crystal, space group, functional, result
Li₂YNpF₈, I4̄, r²SCAN+U, yttrium 4d occupation number per atom 0.9; Y 4d-band center vs. VBM (occupied states) -6.68 eV; neptunium 6d occupation number per atom 0.9; Np 6d-band center vs. VBM (occupied states) -6.65 eV; neptunium 5f occupation number per atom 4.2; Np 5f-band center vs. VBM (occupied states) -0.12 eV
C9H3Cl3N4O5, P21, r²SCAN+rVV10, nitrogen 2p occupation number per atom 2.6; N 2p-band center vs. VBM (occupied states) -4.71 eV; chlorine 3p occupation number per atom 5.0; Cl 3p-band center vs. VBM (occupied states) -1.96 eV
Y₃PbC, Pm3̄m, r2SCAN, yttrium 4d occupation number per atom 2.0; lead 6s occupation number per atom 1.5; mean energy of the filled lead 6s states measured from the Fermi level -9.23 eV; lead 6p occupation number per atom 3.2; mean energy of the filled lead 6p states measured from the Fermi level -2.55 eV; carbon 2p occupation number per atom 3.4
LaSc₂MgPd₄, R3̄m, r2SCAN, lanthanum 5d occupation number per atom 2.1; mean energy of the filled lanthanum 5d states measured from the Fermi level -2.01 eV; lanthanum 4f occupation number per atom 0.2; mean energy of the filled lanthanum 4f states measured from the Fermi level -1.97 eV; scandium 3d occupation number per atom 1.7; mean energy of the filled scandium 3d states measured from the Fermi level -2.39 eV
Ca₂AgRh₃O₈, R3m, r2SCAN, silver 4d occupation number per atom 9.8; Ag 4d-band center vs. VBM (occupied states) -2.52 eV; rhodium 4d occupation number per atom 7.1; Rh 4d-band center vs. VBM (occupied states) -2.80 eV; oxygen 2p occupation number per atom 5.0; O 2p-band center vs. VBM (occupied states) -3.89 eV
C₁₁H₁₂O₅S, P1̄, r²SCAN+rVV10, carbon 2p occupation number per atom 2.8; C 2p-band center vs. VBM (occupied states) -4.48 eV; hydrogen 1s occupation number per atom 0.6; H 1s-band center vs. VBM (occupied states) -5.12 eV; oxygen 2p occupation number per atom 4.7; O 2p-band center vs. VBM (occupied states) -3.22 eV
CsInO₂, Pna2₁, r2SCAN, oxygen 2p occupation number per atom 5.1; O 2p-band center vs. VBM (occupied states) -1.00 eV
Hg₂TeO₃, Pma2, r²SCAN+rVV10, mercury 5d occupation number per atom 9.9; Hg 5d-band center vs. VBM (occupied states) -5.56 eV; tellurium 5s occupation number per atom 1.3; Te 5s-band center vs. VBM (occupied states) -8.42 eV; tellurium 5p occupation number per atom 1.9; Te 5p-band center vs. VBM (occupied states) -4.28 eV
CsRbGa₂Br₈, R3̄, r²SCAN+rVV10, cesium 5p occupation number per atom 6.0; Cs 5p-band center vs. VBM (occupied states) -6.21 eV; rubidium 4p occupation number per atom 6.0; Rb 4p-band center vs. VBM (occupied states) -8.96 eV; gallium 4s occupation number per atom 0.9; Ga 4s-band center vs. VBM (occupied states) -6.74 eV
CuZrTe2, P21/m, r²SCAN+rVV10, copper 3d occupation number per atom 9.8; mean energy of the filled copper 3d states measured from the Fermi level -3.11 eV; zirconium 4d occupation number per atom 3.1; mean energy of the filled zirconium 4d states measured from the Fermi level -2.51 eV; tellurium 5s occupation number per atom 1.8; mean energy of the filled tellurium 5s states measured from the Fermi level -11.89 eV
TmCoGe₂, Cmcm, r2SCAN, germanium 4p occupation number per atom 2.9; mean energy of the filled germanium 4p states measured from the Fermi level -3.68 eV
SrPt₂InSn, P4/nmm, r2SCAN, platinum 5d occupation number per atom 9.2; mean energy of the filled platinum 5d states measured from the Fermi level -3.26 eV; indium 5s occupation number per atom 1.3; mean energy of the filled indium 5s states measured from the Fermi level -5.73 eV; indium 5p occupation number per atom 2.2; mean energy of the filled indium 5p states measured from the Fermi level -3.12 eV
YCu₂In₅, Immm, r2SCAN, yttrium 4d occupation number per atom 2.0; mean energy of the filled yttrium 4d states measured from the Fermi level -2.23 eV; copper 3d occupation number per atom 9.7; mean energy of the filled copper 3d states measured from the Fermi level -3.76 eV; indium 5s occupation number per atom 1.1; mean energy of the filled indium 5s states measured from the Fermi level -6.09 eV
Ba3NiO5, I4/mcm, r²SCAN+U, barium 5p occupation number per atom 5.9; mean energy of the filled barium 5p states measured from the Fermi level -11.05 eV; nickel 3d occupation number per atom 7.9; mean energy of the filled nickel 3d states measured from the Fermi level -4.43 eV; oxygen 2p occupation number per atom 5.2; mean energy of the filled oxygen 2p states measured from the Fermi level -1.85 eV
Lu₂Ge₂O₇, P1̄, r2SCAN, germanium 4p occupation number per atom 1.0; Ge 4p-band center vs. VBM (occupied states) -4.05 eV; oxygen 2p occupation number per atom 5.0; O 2p-band center vs. VBM (occupied states) -2.35 eV
BaRhIr₂Ga₄, R3̄m, r2SCAN, gallium 4s occupation number per atom 1.1; mean energy of the filled gallium 4s states measured from the Fermi level -6.90 eV; gallium 4p occupation number per atom 2.2; mean energy of the filled gallium 4p states measured from the Fermi level -3.70 eV
ZnCoF₅, P1̄, r²SCAN+U, zinc 3d occupation number per atom 9.9; Zn 3d-band center vs. VBM (occupied states) -3.14 eV; cobalt 3d occupation number per atom 6.6; Co 3d-band center vs. VBM (occupied states) -4.80 eV; fluorine 2p occupation number per atom 5.7; F 2p-band center vs. VBM (occupied states) -2.79 eV
K₂Pb₂Ge₂O₇, P3̄, r2SCAN, germanium 4s occupation number per atom 0.5; Ge 4s-band center vs. VBM (occupied states) -6.80 eV; germanium 4p occupation number per atom 1.0; Ge 4p-band center vs. VBM (occupied states) -3.64 eV; oxygen 2p occupation number per atom 5.0; O 2p-band center vs. VBM (occupied states) -1.94 eV
C₂₂H₃₆F₈I₂N₂O₂, P1̄, r²SCAN+rVV10, nitrogen 2p occupation number per atom 2.8; N 2p-band center vs. VBM (occupied states) -6.06 eV; iodine 5p occupation number per atom 4.8; I 5p-band center vs. VBM (occupied states) -2.43 eV; fluorine 2p occupation number per atom 4.9; F 2p-band center vs. VBM (occupied states) -7.43 eV
Cu₁₄AuSn, Amm2, r2SCAN, tin 5p occupation number per atom 3.3; mean energy of the filled tin 5p states measured from the Fermi level -4.64 eV
SrInGa, C2/m, r2SCAN, indium 5s occupation number per atom 1.2; mean energy of the filled indium 5s states measured from the Fermi level -5.99 eV; indium 5p occupation number per atom 2.4; mean energy of the filled indium 5p states measured from the Fermi level -2.73 eV; gallium 4s occupation number per atom 1.2; mean energy of the filled gallium 4s states measured from the Fermi level -6.61 eV
BaAuSn₂As, Cmcm, r²SCAN+rVV10, barium 5p occupation number per atom 6.0; mean energy of the filled barium 5p states measured from the Fermi level -13.52 eV; gold 5d occupation number per atom 9.6; mean energy of the filled gold 5d states measured from the Fermi level -5.10 eV; tin 5s occupation number per atom 1.6; mean energy of the filled tin 5s states measured from the Fermi level -7.25 eV
Fr₂Hg₃Ge₂S₈, P1̄, r²SCAN+rVV10, mercury 5d occupation number per atom 9.9; Hg 5d-band center vs. VBM (occupied states) -6.21 eV; germanium 4s occupation number per atom 1.2; Ge 4s-band center vs. VBM (occupied states) -9.85 eV; germanium 4p occupation number per atom 2.2; sulfur 3p occupation number per atom 4.8
C10H17N3O5, P-1, r²SCAN+rVV10, carbon 2p occupation number per atom 2.7; C 2p-band center vs. VBM (occupied states) -4.93 eV; hydrogen 1s occupation number per atom 0.6; H 1s-band center vs. VBM (occupied states) -5.90 eV; oxygen 2p occupation number per atom 4.8; O 2p-band center vs. VBM (occupied states) -2.64 eV
Y₁₂Rh₆In, Im3̄, r2SCAN, indium 5p occupation number per atom 2.7; mean energy of the filled indium 5p states measured from the Fermi level -1.35 eV
SrAg₂O₄, I4₁/a, r2SCAN, silver 4d occupation number per atom 9.0; Ag 4d-band center vs. VBM (occupied states) -4.01 eV; oxygen 2p occupation number per atom 5.0; O 2p-band center vs. VBM (occupied states) -2.03 eV
Ba2SrIn2O6, I4/mmm, r2SCAN, oxygen 2p occupation number per atom 5.2; O 2p-band center vs. VBM (occupied states) -1.63 eV
TiMo15, Cmmm, r2SCAN, titanium 3d occupation number per atom 2.8; mean energy of the filled titanium 3d states measured from the Fermi level -1.88 eV; molybdenum 4d occupation number per atom 5.2; mean energy of the filled molybdenum 4d states measured from the Fermi level -2.82 eV
RbSbOSe, Cc, r²SCAN+rVV10, oxygen 2p occupation number per atom 5.0; O 2p-band center vs. VBM (occupied states) -3.66 eV; selenium 4p occupation number per atom 4.8; Se 4p-band center vs. VBM (occupied states) -1.17 eV
MgMnV₄O₁₂, C2, r²SCAN+U, manganese 3d occupation number per atom 5.1; Mn 3d-band center vs. VBM (occupied states) -2.28 eV; vanadium 3d occupation number per atom 2.9; V 3d-band center vs. VBM (occupied states) -4.32 eV; oxygen 2p occupation number per atom 4.8; O 2p-band center vs. VBM (occupied states) -3.44 eV
L21 DyCu₂In, -, r2SCAN, indium 5p occupation number per atom 2.7; mean energy of the filled indium 5p states measured from the Fermi level -2.58 eV
C₁₂H₂₈N₁₂O₂, P1̄, r²SCAN+rVV10, carbon 2p occupation number per atom 2.9; C 2p-band center vs. VBM (occupied states) -5.24 eV; hydrogen 1s occupation number per atom 0.7; H 1s-band center vs. VBM (occupied states) -5.37 eV; oxygen 2p occupation number per atom 4.8; O 2p-band center vs. VBM (occupied states) -3.22 eV